HSE run on ordered MoS0.25Se0.25Te1.5 (P1), Sc_Mo center (site 2 of 4), site fraction 1/16 (remark: doubtful: it includes the strain energy of another functional's geometry) finished: substitution energy = -1.4 eV
SevenNet-l3i5 (machine-learned potential) run on In3CuAu2Y2Ca (Cm), Pt_Au center, site fraction 1/6 finished: substitution energy = -0.7 eV